Calculated properties

Compound  System  Functional  Remark  Result
amorphous In-Zn oxide (In:Zn = 1:5)  Zn atom (bonded to 5 O; to 4 O without the defect; 3.60 Å from the defect) at an O vacancy holding one H (charge -1; as H on metal; the missing O was bonded to 4 Zn; nearest metals Zn at 1.8 Å, Zn at 1.9 Å, Zn at 2.2 Å, Zn at 2.8 Å and Zn at 3.4 Å)  HSE06 on r2SCAN geometries  such values missed their lab check; a learned potential made the glass; it may ionize in a larger cell; metals trap two of the electrons, and in HSE06 such forms are almost never as stable as charge +1  ⁶⁷Zn quadrupolar coupling constant C_Q 20.7 MHz
amorphous In-Zn oxide (In:Zn = 1:2)  Zn atom (bonded to 4 O; 2.34 Å from the defect) at interstitial H (charge -1; as a hydroxyl; nearest metals Zn at 2.3 Å, Zn at 2.6 Å, Zn at 2.6 Å, Zn at 2.6 Å and Zn at 2.7 Å)  LAK on r2SCAN geometries  such values missed their lab check; a learned potential made the glass; it may ionize in a larger cell; metals trap two of the electrons, and in HSE06 such forms are almost never as stable as charge +1  ⁶⁷Zn quadrupolar coupling constant C_Q -18.9 MHz
amorphous In-Zn oxide (In:Zn = 1:3)  Zn atom (bonded to 3 O at 1.88 to 1.99 Å), defect-free, quenched sample 4  LAK on r2SCAN geometries  such values missed their lab check; a learned potential made the glass  ⁶⁷Zn quadrupolar coupling constant C_Q 49.1 MHz
InGaZnO4 in the amorphous state  Zn atom (bonded to 4 O and 1 H; to 4 O without the defect; 1.84 Å from the defect) at an O vacancy holding one H (charge -1; as H on metal; the missing O was bonded to 1 Ga and 3 Zn; nearest metals Zn at 1.8 Å, Zn at 1.9 Å, Zn at 2.0 Å, Ga at 3.0 Å and In at 3.3 Å)  r²SCAN  such values missed their lab check; a learned potential made the glass; it may ionize in a larger cell; metals trap two of the electrons, and in HSE06 such forms are almost never as stable as charge +1  ⁶⁷Zn quadrupolar coupling constant C_Q 21.7 MHz; quadrupole asymmetry parameter η 0.79
non-crystalline In–Ga–Zn oxide with [In]:[Ga]:[Zn] = 1:3:6  Zn atom (bonded to 3 O and 1 H; to 4 O without the defect; 1.84 Å from the defect) at an O vacancy holding two H (charge 0; as two H on metals; the missing O was bonded to 1 Ga and 3 Zn; nearest metals Ga at 1.9 Å, Zn at 2.0 Å, Zn at 2.0 Å, Zn at 2.3 Å and Ga at 3.4 Å)  HSE06 on r2SCAN geometries  such values missed their lab check; a learned potential made the glass; the sign means little, as η is near 1  ⁶⁷Zn quadrupolar coupling constant C_Q -24.9 MHz
non-crystalline In–Ga–Zn oxide with [In]:[Ga]:[Zn] = 1:3:2  Zn atom (bonded to 4 O; 3.76 Å from the defect) at interstitial H (charge +1; as a hydroxyl; nearest metals Ga at 2.5 Å, In at 2.6 Å, Zn at 2.7 Å, Ga at 2.9 Å and Ga at 3.3 Å)  HSE06 on r2SCAN geometries  such values missed their lab check; a learned potential made the glass; the sign means little, as η is near 1  ⁶⁷Zn quadrupolar coupling constant C_Q -11.6 MHz
a-InZnO (In:Zn = 1:1)  Zn atom (bonded to 4 O at 1.93 to 2.15 Å), undefected host, quenched structure no. 4  r²SCAN  such values missed their lab check; a learned potential made the glass  ⁶⁷Zn quadrupolar coupling constant C_Q 14.7 MHz; quadrupole asymmetry parameter η 0.62
non-crystalline In–Ga–Zn oxide with [In]:[Ga]:[Zn] = 2:2:1  Zn atom (bonded to 4 O; 3.26 Å from the defect) at interstitial H (charge -1; as H on metal; nearest metals Zn at 1.6 Å, In at 1.9 Å, In at 3.0 Å, Zn at 3.3 Å and Zn at 3.3 Å)  LAK on r2SCAN geometries  such values missed their lab check; a learned potential made the glass; usually not the lowest form at this charge; includes a lasting rearrangement of the glass  ⁶⁷Zn quadrupolar coupling constant C_Q -27.1 MHz
non-crystalline In–Ga–Zn oxide with [In]:[Ga]:[Zn] = 2:1:1  Zn atom (bonded to 3 O; 3.19 Å from the defect) at interstitial H (charge +1; as a hydroxyl; nearest metals In at 2.5 Å, Ga at 2.7 Å, In at 2.7 Å, In at 2.8 Å and In at 3.1 Å)  LAK on r2SCAN geometries  such values missed their lab check; a learned potential made the glass  ⁶⁷Zn quadrupolar coupling constant C_Q 57.0 MHz
amorphous In-Ga-Zn oxide (In:Ga:Zn = 1:1:4)  Zn atom (bonded to 3 O and 1 H; to 4 O without the defect; 1.67 Å from the defect) at an O vacancy holding one H (charge -1; as H on metal; the missing O was bonded to 1 Ga and 2 Zn; nearest metals Zn at 1.6 Å, Zn at 1.7 Å, Zn at 2.1 Å, Zn at 2.2 Å and Zn at 3.3 Å)  r²SCAN  such values missed their lab check; a learned potential made the glass; it may ionize in a larger cell; metals trap two of the electrons, and in HSE06 such forms are almost never as stable as charge +1; includes a lasting rearrangement of the glass  ⁶⁷Zn quadrupolar coupling constant C_Q 42.0 MHz; quadrupole asymmetry parameter η 0.28
non-crystalline In–Ga–Zn oxide with [In]:[Ga]:[Zn] = 2:1:2  Zn atom (bonded to 4 O; 3.37 Å from the defect) at an O vacancy (charge +2; the missing O was bonded to 2 In and 1 Zn; nearest metals In at 2.1 Å, In at 2.4 Å, Zn at 2.7 Å, Ga at 3.1 Å and Zn at 3.4 Å)  LAK on r2SCAN geometries  such values missed their lab check; a learned potential made the glass  ⁶⁷Zn quadrupolar coupling constant C_Q -14.3 MHz
a-GaZnO (Ga:Zn = 2:1)  Zn atom (neighbours O at 1.91, 1.92, 2.01 and 2.04 Å; nearest metal Zn at 2.73 Å; 3.79 Å from the defect) at interstitial H (charge +1; as a hydroxyl; nearest metals Ga at 2.4 Å, Ga at 2.5 Å, Zn at 2.8 Å, Zn at 2.9 Å and Zn at 3.3 Å)  r²SCAN  such values missed their lab check; a learned potential made the glass; includes a lasting rearrangement of the glass  ⁶⁷Zn quadrupolar coupling constant C_Q 32.5 MHz; quadrupole asymmetry parameter η 0.26
non-crystalline In–Ga–Zn oxide with [In]:[Ga]:[Zn] = 2:1:3  Zn atom (bonded to 4 O at 1.95 to 2.02 Å), undefected host, quenched structure no. 1  r²SCAN  such values missed their lab check; a learned potential made the glass  ⁶⁷Zn quadrupolar coupling constant C_Q 18.7 MHz; quadrupole asymmetry parameter η 0.65
a-GaZnO (Ga:Zn = 1:5)  Zn atom (bonded to 3 O and 1 H; to 4 O without the defect; 1.79 Å from the defect) at an O vacancy holding two H (charge +2; as one H on metal and a hydroxyl; the missing O was bonded to 2 Ga and 1 Zn; nearest metals Ga at 1.4 Å, Zn at 1.9 Å, Ga at 2.3 Å, Zn at 3.6 Å and Zn at 3.6 Å)  HSE06 on r2SCAN geometries  such values missed their lab check; a learned potential made the glass; includes a lasting rearrangement of the glass  ⁶⁷Zn quadrupolar coupling constant C_Q -28.4 MHz
amorphous In-Ga-Zn oxide (In:Ga:Zn = 5:1:6)  Zn atom (bonded to 4 O; 2.38 Å from the defect) at interstitial H (charge +1; as a hydroxyl; nearest metals Zn at 2.4 Å, Zn at 2.4 Å, In at 2.5 Å, Zn at 2.8 Å and In at 2.9 Å)  HSE06 on r2SCAN geometries  such values missed their lab check; a learned potential made the glass  ⁶⁷Zn quadrupolar coupling constant C_Q -15.9 MHz
non-crystalline In–Ga–Zn oxide with [In]:[Ga]:[Zn] = 3:1:1  Zn atom (bonded to 4 O; 2.57 Å from the defect) at an O vacancy holding two H (charge +2; as one H on metal and a hydroxyl; the missing O was bonded to 3 In; nearest metals In at 1.8 Å, In at 2.5 Å, In at 2.7 Å, Zn at 3.3 Å and In at 3.5 Å)  HSE06 on r2SCAN geometries  such values missed their lab check; a learned potential made the glass  ⁶⁷Zn quadrupolar coupling constant C_Q 21.0 MHz
a-GaZnO (Ga:Zn = 1:1)  Zn atom (bonded to 4 O; 3.23 Å from the defect) at an O vacancy holding one H (charge -1; as H on metal; the missing O was bonded to 2 Ga and 2 Zn; nearest metals Ga at 1.3 Å, Zn at 1.8 Å, Zn at 2.1 Å, Zn at 3.2 Å and Zn at 3.4 Å)  r²SCAN  such values missed their lab check; a learned potential made the glass; metals trap two of the electrons, and in HSE06 such forms are almost never as stable as charge +1  ⁶⁷Zn quadrupolar coupling constant C_Q 20.5 MHz; quadrupole asymmetry parameter η 0.85
non-crystalline In–Ga–Zn oxide with [In]:[Ga]:[Zn] = 1:1:2  Zn atom (bonded to 5 O at 1.94 to 2.18 Å), undefected host, quenched structure no. 4  r²SCAN  such values missed their lab check; a learned potential made the glass  ⁶⁷Zn quadrupolar coupling constant C_Q -11.7 MHz; quadrupole asymmetry parameter η 0.64
non-crystalline In–Ga–Zn oxide with [In]:[Ga]:[Zn] = 4:2:3  Zn atom (with a share of the trapped electrons; neighbours O at 1.98, 2.04 and 2.06 Å; nearest metal In at 2.61 Å; 3.67 Å from the defect) at an O vacancy holding one H (charge -1; as H on metal; the missing O was bonded to 3 In and 1 Zn; nearest metals In at 2.2 Å, In at 2.2 Å, Zn at 2.3 Å, In at 2.3 Å and Ga at 3.2 Å)  r²SCAN  such values missed their lab check; a learned potential made the glass; it may ionize in a larger cell; metals trap two of the electrons, and in HSE06 such forms are almost never as stable as charge +1  ⁶⁷Zn quadrupolar coupling constant C_Q 13.8 MHz; quadrupole asymmetry parameter η 0.46
non-crystalline In–Ga–Zn oxide with [In]:[Ga]:[Zn] = 5:1:3  Zn atom (bonded to 4 O; 2.95 Å from the defect) at an O vacancy holding one H (charge +1; as H on metal; the missing O was bonded to 1 Ga and 2 Zn; nearest metals Ga at 1.8 Å, Zn at 2.0 Å, Zn at 2.3 Å, Zn at 2.9 Å and Zn at 3.2 Å)  HSE06 on r2SCAN geometries  such values missed their lab check; a learned potential made the glass  ⁶⁷Zn quadrupolar coupling constant C_Q 25.7 MHz